Computed values

HfNi3 (P63/mmc) by r²SCAN -> density 11.70 g/cm³, energy above competing phases 11 meV/atom, cohesive energy 5.57 eV/atom, states at Fermi level 0.27 per eV per atom
CaHf6Li18Mg2N24Zr6 (C2/m) by r²SCAN -> density 5.92 g/cm³, energy above competing phases 47 meV/atom, cohesive energy 5.25 eV/atom
Lu16NiO56Ti15 (R-3m) by r²SCAN -> density 7.47 g/cm³, energy above competing phases 19 meV/atom, cohesive energy 6.96 eV/atom
CsSc2NbS4 (P2/c) by r2SCAN+rVV10 -> density 4.34 g/cm³, energy above competing phases 159 meV/atom, cohesive energy 5.26 eV/atom, states at Fermi level 0.45 per eV per atom
ZrRu3Al2 (P-3m1) by SCAN -> density 8.56 g/cm³, states at Fermi level 0.59 per eV per atom
Be8CsHf8Te8 (P2/m) by r2SCAN+rVV10 -> density 7.14 g/cm³, cohesive energy 4.89 eV/atom, states at Fermi level 0.206 per eV per atom
Au3Cu4O12Pb (Im-3) by r2SCAN+U -> density 9.80 g/cm³, energy above competing phases 77 meV/atom, states at Fermi level 0.10 per eV per atom
TaAu2 (I4/mmm) by r²SCAN -> density 18.09 g/cm³, energy above competing phases 20 meV/atom, cohesive energy 5.01 eV/atom, states at Fermi level 0.38 per eV per atom
BaO3Ta (Pm-3m) by r²SCAN -> density 8.88 g/cm³, cohesive energy 6.85 eV/atom, states at Fermi level 0.232 per eV per atom
Si2Y (P6/mmm) by r²SCAN -> density 4.20 g/cm³, energy above competing phases 96 meV/atom, cohesive energy 5.03 eV/atom, states at Fermi level 0.61 per eV per atom; vs experimental value: density 4.265 g/cm³ (hexagonal, X-ray)
Cd6GdHg4LiSe6Te6 (P1) by r2SCAN+rVV10 -> density 6.32 g/cm³, energy above competing phases 115 meV/atom, cohesive energy 2.59 eV/atom
GeTe (P213) by r²SCAN -> density 5.84 g/cm³, energy above competing phases 56 meV/atom, cohesive energy 3.08 eV/atom; vs experimental value: GeTe (R3m): density 6.14 g/cm³, cohesive energy 589 kJ/mol, or 3.05 eV per atom (heats of formation)
Mg8Se14Sn3 (P2/c) by r2SCAN+rVV10 -> density 4.84 g/cm³, energy above competing phases 22 meV/atom, cohesive energy 3.58 eV/atom
CrNaO4Ti (Pnma) by r²SCAN -> density 4.37 g/cm³, cohesive energy 5.70 eV/atom
Li8TlBi2GaO12 (P2) by r²SCAN -> density 6.44 g/cm³, cohesive energy 4.01 eV/atom
HgBiAs (P3m1) by r2SCAN+rVV10 -> density 9.79 g/cm³, energy above competing phases 84 meV/atom, cohesive energy 2.06 eV/atom, states at Fermi level 0.27 per eV per atom